Calculated properties

Q: What does r2SCAN give for a calcium substitutional on silicon in zinc-blende GeSi (ordered approximant, charge state q = -2, with Ca off-centering)?
A: The distance from Ca to Ge (the 3 nearest Ge among the neighbors of Ca and of its starting site) is 2.82 Å, the stretching force constant between Ca and Ge (the 3 nearest Ge among the neighbors of Ca and of its starting site) is 4.5 eV/Å², the distance from Ca to Ge (the 4th nearest Ge among the neighbors of Ca and of its starting site) is 2.86 Å and the stretching force constant between Ca and Ge (the 4th nearest Ge among the neighbors of Ca and of its starting site) is 4.3 eV/Å².